Simulation summary

crystal & symmetry & system & functional & remark & result \\
\hline
Ga2Al2P3As & P3m1, trigonal & - & DFT-PBEsol & doubtful & mean electronic relative permittivity 9.902; long-wavelength refractive index (mean over directions) 3.147 \\
CsMgCuSe2 & Cmme, orthorhombic & - & DFT-PBEsol & - & mean electronic relative permittivity 5.119; long-wavelength refractive index (mean over directions) 2.263 \\
K3AlP2 & Ibam, orthorhombic & +2.4% (001) biaxial strain & DFT-r2SCAN & doubtful & mean electronic relative permittivity 5.295; long-wavelength refractive index (mean over directions) 2.301 \\
GaSbSSe3 & P1, triclinic & - & r²SCAN+D3(BJ)-ATM & - & mean electronic relative permittivity 6.356; long-wavelength refractive index (mean over directions) 2.521 \\
BaPb3S4 & Cmmm, orthorhombic & +1.6% strain along [010], no Poisson relaxation & DFT-r2SCAN & doubtful & mean electronic relative permittivity 9.737; long-wavelength refractive index (mean over directions) 3.120 \\
Cd2MgS2Te & I-4m2 & - & DFT-PBEsol & doubtful & mean electronic relative permittivity 6.550; long-wavelength refractive index (mean over directions) 2.559 \\
TlIn4Br3I2 & C2/m, monoclinic & - & DFT-r2SCAN & - & mean electronic relative permittivity 5.697; long-wavelength refractive index (mean over directions) 2.387 \\
orthorhombic MgSiN2 & - & - & r²SCAN+D3(BJ) & - & mean electronic relative permittivity 4.074; long-wavelength refractive index (mean over directions) 2.018 \\
LiYS2 & I-42d, tetragonal & - & DFT (LDA) & - & mean electronic relative permittivity 4.432; long-wavelength refractive index (mean over directions) 2.105; birefringence (extraordinary less ordinary index) 0.053 \\
Na2AlGaTe4 & I-42m, tetragonal & - & DFT-r2SCAN & doubtful & mean electronic relative permittivity 7.157; long-wavelength refractive index (mean over directions) 2.675 \\
KTlPdCl3Br & Pm, monoclinic & - & DFT-PBEsol & - & mean electronic relative permittivity 3.510; long-wavelength refractive index (mean over directions) 1.873 \\
antifluorite Li2Te & - & - & DFT-r2SCAN & - & mean electronic relative permittivity 4.559; long-wavelength refractive index (mean over directions) 2.135; birefringence (extraordinary less ordinary index) 0.000 \\